First-principles data

According to transition-state theory on rev-vdW-DF2//r²SCAN+rVV10 (no better than guessing on published processes), the initial uptake of MoCl5 after the inhibitor N,N-dimethylaniline (100 Pa; a layer with a one-molecule gap in each cell wherever it stays) on bare W(110) versus amorphous Si3N4 with 4.3 NH2 and 4.3 NH per nm² (precursor at 10 Pa) (remark: this method missed its lab check on sticking probabilities; first steps on ideal surfaces, not a film's selectivity; one patch of a glass that a learned potential made; the limits are for a further step that takes 1 s or no time; the slab has a lower form; this approach missed its lab check on selectivity; uptake on Si3N4 may be too high; uptake on W(110) may be too high) has a lower limit of log10 of the uptake-rate ratio W(110)/Si3N4 at 550 °C of 0.4 and an upper limit of the log10 uptake-rate ratio W(110)/Si3N4 at 550 °C of 1.4.